DFT results

Within PBEsol on HSE06 geometries, the point defect Mn_{Si} in 4H-SiC (4H polytype, charge 0, spin 3/2, on the hexagonal site of Si, about C3v symmetry, nucleus: C with 4 Si at 1.87 to 1.89 Å, 4.76 Å from the atom with the most spin, mean of 3 alike) (remark: may be spin-contaminated) is found to have a carbon-13 contact hyperfine coupling of 2.25 MHz, an anisotropic ¹³C HFC A_aniso (A∥ = A_iso + 2A_aniso) of 0.37 MHz and a Voronoi spin population of the atom of 0.008 electrons.
Within DD-PBE0 on HSE06 geometries, the point defect Ti_{C} in C (space group No. 227) (charge -1, spin 1/2, about D2d symmetry, nucleus: C with 4 C at 1.53 to 1.55 Å, 4.37 Å from the atom with the most spin, mean of 8 alike) is found to have a carbon-13 contact hyperfine coupling of 3.40 MHz, an anisotropic ¹³C HFC A_aniso (A∥ = A_iso + 2A_aniso) of 0.23 MHz and a Voronoi spin population of the atom of 0.001 electrons.
A nearest-neighbor C_{O}–N_{O} pair in monoclinic HfO2 (charge +2, spin 1/2, on the O site with 3 Hf at a mean 2.08 Å and the O site with 3 Hf at a mean 2.08 Å, about C1 symmetry, nucleus: C with 1 N at 1.24 Å and 2 Hf at 2.27 to 2.38 Å, part of the defect and with the most spin) was studied in DD-PBE0 on HSE06 geometries, where its carbon-13 contact hyperfine coupling equals 18.8 MHz, its anisotropic ¹³C HFC A_aniso (A∥ = A_iso + 2A_aniso) equals 40.2 MHz and its Voronoi spin population of the atom equals 0.413 electrons.
Au on Si's site next to C on Si's site in diamond cubic Si (space group Fd-3m) (charge 0, spin 1/2, about Cs symmetry, nucleus: C with 3 Si at 1.93 Å and 1 Au at 2.23 Å, part of the defect, 4.08 Å from the atom with the most spin) was studied in r2SCAN on HSE06 geometries (remark: in a test radical the isotropic part was over 25% off the all-electron value), where its carbon-13 contact hyperfine coupling equals -2.58 MHz and its anisotropic ¹³C HFC A_aniso (A∥ = A_iso + 2A_aniso) equals 2.31 MHz.